We ran MACE-MPA-0+D3(BJ) (machine-learned potential) on Sc2GeS4 (R-3m) and found that its bulk modulus is 36 GPa.

When Ga3Al2BAs6 (P3m1) is calculated with HSE, the lowest optical phonon at the zone centre (negative if imaginary) is 43.60 cm⁻¹.

We ran SCAN on VRu2Zn (P4/mmm) and found that its calculated band gap is 0.00 eV.

When TaRu3Si2 (P4/mmm) is calculated with HISS, the volume is 13.1 Å³/atom.

We ran GGA-PBEsol on cadmium orthosilicate (I-42d) and found that its lowest optical phonon at the zone centre (negative if imaginary) is 67.51 cm⁻¹, its mean lattice thermal conductivity at 300 K is 2.164 W/(m K), its lattice thermal conductivity across the c axis at 300 K is 2.047 W/(m K), its lattice thermal conductivity along the c axis at 300 K is 2.398 W/(m K) and its mean lattice thermal conductivity at 300 K with a single isotope of each element is 2.173 W/(m K).

We ran PET-MAD-S 1.6 (machine-learned potential) on Cs2Nb2TeSSe4 (P1) and found that its lowest optical phonon at the zone centre (negative if imaginary) is 35.63 cm⁻¹.

When CeRuAsO (P4/nmm) is calculated with r²SCAN, the net moment is 0.20 μB/atom.

We ran HSE on Ga7P3As3Sb (R3m) ([0001] axis strained uniaxially by +1.2%) and found that its calculated band gap is 0.51 eV.

When Li6YLuBi4 (C2/m) is calculated with HSE, the energy of formation is -0.79 eV/atom.

When TaNbMo6 (P4/mmm) is calculated with r²SCAN, the density is 10.93 g/cm³, the mean distance to the nearest neighbour is 2.756 Å, the lattice constant a is 4.500 Å, the lattice constant c is 6.370 Å and the mean distance from the Mo site to its 8 nearest neighbours is 2.757 Å.

When ZnNiP (F-43m) is calculated with PET-OMat-S (machine-learned potential) (remark: without LO-TO splitting), the top optical phonon is 268 cm-1.

We ran HSE on LaPd2Ga3 (P6/mmm) (at the lattice parameters of LaCu2Ga3) and found that its calculated band gap is 0.00 eV.